Simulation summary

| crystal | space group | case | functional | result |
|---|---|---|---|---|
| Sr2SiO3Cl2 | I4/m, no. 87 | for T = 300 K | r2SCAN meta-GGA | lattice thermal conductivity 0.99 W/(m K); isotopically pure lattice thermal conductivity 0.99 W/(m K); lattice thermal conductivity in 100 nm grains 0.85 W/(m K); lattice thermal diffusivity 0.56 mm²/s; isochoric heat capacity 1.77 MJ/(m³ K); heat capacity weighted anharmonic linewidth percent of frequency 4.4 |
| SrSiF | R-3m, no. 166 | for T = 600 K | r2SCAN meta-GGA | lattice thermal conductivity (a) 4.5 W/(m K); lattice thermal conductivity (b) 4.5 W/(m K); lattice thermal conductivity (c) 2.6 W/(m K) |